Computed values

Compound & Space group & Functional & E$_{form}$ [eV atom⁻¹] \\
\hline
Zr4AsN2S & P-6m2 & MACE-MPA-0 (machine-learned potential) & -1.5 \\